DFT results

SiGe [Iba2, orthorhombic], (100)-oriented surface, hydrogen-terminated film, 6.8 Å thick
functional: PET-OMat-S (machine-learned potential)
E_surf with the bulk solid and H₂ molecules as reference states: 0.111 J/m²

4H-SiC [P6₃mc, hexagonal], (101̄0)-oriented surface, hydrogen-terminated film, 8.0 Å thick
functional: PET-OMat-S (machine-learned potential)
E_surf with the bulk solid and H₂ molecules as reference states: -0.171 J/m²